Computed values

According to DFT-LDA, the (010) face of TiNiAl6 intermetallic (C2/m) (3.9 Å film) (remark: doubtful: it includes the strain energy of another functional's geometry) has a surface energy γ of 1.7 J/m2.

At the PBEsol+D3(BJ) level, a Bi substitutional on Te (site 4 of 4) in Cd5HgS2Te4 (P3m1) (1 in 12) (remark: doubtful: the moment doesn't fit the electron count, so bands are partly filled on this k-mesh) shows a theoretical E_LUMO − E_HOMO of 0.000 eV.

At the r2SCAN meta-GGA level, a neutral Zr-on-La antisite (14-fold site) in La2Zr2GeO9 (C2/m) (28-atom cell) shows a largest displacement of a host atom of 0.854 Å.

According to v2-sregTM, zircon dysprosium vanadate has a largest local spin magnetic moment μ_spin of 4.887 μ_B. In the lab, DyVO4 (I41/amd) shows an ordered moment of 9 μB (for Dy, 1.85 K).

According to r2SCAN+rVV10, the (11-20) face of cobalt platinum nickel silicide CoPtNi2Si5 (P3m1) (5.6 Å film) has a surface energy γ of 1.9 J/m2.

According to HSE06 hybrid DFT, InMnF3 (Ama2) (remark: not the ground state) has a theoretical band gap of 3.1 eV.

According to AM05, the (100) face of yttrium zirconium arsenide YZrAs (P4/nmm) (8.1 Å film) (remark: doubtful: it includes the strain energy of another functional's geometry) has a surface energy γ of 1.6 J/m2.

According to DFT-LDA, the In2AlPSb2 (100) surface (I-4m2) (6.6 Å film) (remark: doubtful: it includes the strain energy of another functional's geometry) has a surface energy γ of 0.7 J/m2.

According to r2SCAN meta-GGA, Ag2In2Sn (P4/mbm) (remark: doubtful) has a DOS near EF (about ±0.2 eV) of 0.427 states/eV per atom.

At the r2SCAN+D3(BJ) level, In3SbTe6 (Pm) shows a DOS near EF (about ±0.4 eV) of 0.244 states/eV per atom and a mixing energy relative to In2Te3 and Sb2Te3 in the R-3m structure of -10.29 meV per atom.

According to v2-sregTM, a (101) film of scandium antimonide Sc2Sb (about 7 Å thick, with Cu for the outermost Sc) has a WF of 4.3 eV.

At the DFT (PBEsol) level, the magnesium cadmium zinc selenide MgCdZn2Se4 (Cm) shows a theoretical band gap of 1.2 eV.